Task: estimate the CCSD(T)//PBE0-D3(BJ) result for the gas-phase reaction SiF3(OMe) → SiHF3 + HCHO (remark: not checked against measurements).
Answer: reaction enthalpy at 298 K 197.8 kJ/mol

Task: estimate the ωB97M-V//PBE0-D3(BJ) result for the gas-phase reaction RuH2(PF3)4 → RuH(PF3)4 + H (remark: not checked against measurements).
Answer: reaction enthalpy at 298 K 321.9 kJ/mol

Q: What does PW6B95-D3(BJ)//ωB97X-D3(BJ) give for the gas-phase formation of TaHI4 and SiHCl2I from TaI5 and SiH2Cl2 via ligand exchange (remark: not checked against measurements)?
A: The reaction enthalpy at 298 K is 29.7 kJ/mol.

Task: estimate the PBE0-D3(BJ)//ωB97X-D3(BJ) result for the gas-phase conversion of HfF4 to HfF3I via protonolysis by HI with release of HF (remark: the same calculation in ωB97M-V missed its lab check on transition metals' reaction enthalpies).
Answer: reaction enthalpy at 298 K 32.6 kJ/mol

Q: What does CCSD(T)//PBE0-D3(BJ) give for the gas-phase reaction CoCp2 + HF → CoCpF + CpH (remark: not checked against measurements; a ground state's spin is unsure; a large T1 diagnostic)?
A: The reaction enthalpy at 298 K is 117.1 kJ/mol.

Task: estimate the PBE0-D3(BJ)//ωB97X-D3(BJ) result for the gas-phase metathesis of TaCl5 with SiH3N(CH3)2 to form Ta(N(CH3)2)Cl4 and SiH3Cl (remark: not checked against measurements).
Answer: reaction enthalpy at 298 K -35.7 kJ/mol

Task: estimate the ωB97M-V//PBE0-D3(BJ) result for the gas-phase reaction Al(NiPr2)3 → AlH(NiPr2)2 + iPrN=CMe2 (remark: not checked against measurements).
Answer: reaction enthalpy at 298 K 131.6 kJ/mol, Gibbs energy of reaction at 298 K and 1 bar 62 kJ/mol, Gibbs energy of reaction at 500 K and 1 bar 16 kJ/mol and Gibbs energy of reaction at 700 K and 1 bar -29 kJ/mol

Q: What does ωB97M-V//ωB97X-D3(BJ) give for the gas-phase formation of PtHCl(CO)2 and SiHCl3 from PtCl2(CO)2 and SiH2Cl2 via ligand exchange (remark: not checked against measurements)?
A: The reaction enthalpy at 298 K is -76.6 kJ/mol, the Gibbs energy of reaction at 100 °C and 1 bar is -80.1 kJ/mol, the Gibbs energy of reaction at 200 °C and 1 bar is -81.1 kJ/mol, the Gibbs energy of reaction at 300 °C and 1 bar is -82.2 kJ/mol and the Gibbs energy of reaction at 400 °C and 1 bar is -83.3 kJ/mol.

Task: estimate the RPBE//PBE0-D3(BJ) result for the gas-phase reaction CH2CHCHCCH2 → CH2CHCCCH2 + H (remark: not checked against measurements).
Answer: reaction enthalpy at 298 K 327.8 kJ/mol

Task: estimate the ωB97M-V//ωB97X-D3(BJ) result for the gas-phase reaction Hf(CH3O)3Cp + cyclo[NHSiH2NHSiH2] → Hf(NHSiH2NHSiH2(cyclo[CHCHCHCHCH]))(CH3O)3 (second reactant: a molecular model of a silazane ring of two Si; surface modeled: silicon nitride) (remark: not checked against measurements; the new group bends back onto the metal, which a surface may not allow; a structure keeps a stray imaginary mode).
Answer: reaction enthalpy at 298 K -24.8 kJ/mol, Gibbs energy of reaction at 100 °C and 1 bar 40.1 kJ/mol, Gibbs energy of reaction at 200 °C and 1 bar 58.7 kJ/mol, Gibbs energy of reaction at 300 °C and 1 bar 77.3 kJ/mol and Gibbs energy of reaction at 400 °C and 1 bar 95.9 kJ/mol

Task: estimate the PBE0-D3(BJ) result for the gas-phase reaction BH2Br → BH + HBr (remark: not checked against measurements).
Answer: reaction enthalpy at 298 K 451.6 kJ/mol and reaction entropy at 298 K and 1 bar 124 J/(mol K)

Q: What does PBE0-D3(BJ)//ωB97X-D3(BJ) give for the gas-phase conversion of AlF3 to Al(NH2NH)F2 via protonolysis by N2H4 with release of HF?
A: The reaction enthalpy at 298 K is 61.4 kJ/mol.